r2SCAN+U predicts that orthorhombic cobalt trifluoride [No. 20] has a largest atomic moment of 3.09 μB, a magnetisation of 0.00 T and a lead of parallel spins over the best other order of -112 meV per magnetic atom. In experiments on CoF3 (R-3c), the ordered moment is 4.4 μB (for Co, 4.2 K).
r²SCAN predicts that tetragonal Co4MgY4Li [No. 127] has a largest atomic moment of 1.57 μB, a magnetisation of 0.00 T, a size of the spin polarisation at Fermi level of 0.0 % and a lead of parallel spins over the best other order of -7 meV per magnetic atom.
r2SCAN+U+rVV10 gives triclinic FeRb2I4 [No. 2] a largest atomic moment of 3.58 μB, a magnetisation of 0.00 T and a lead of parallel spins over the best other order of -1 meV per magnetic atom.
PBE predicts that triclinic NiAgF4 [No. 2] has a largest atomic moment of 1.34 μB, a magnetisation of 0.07 T, a size of the spin polarisation at Fermi level of 0.0 % and a lead of parallel spins over the best other order of -42 meV per magnetic atom.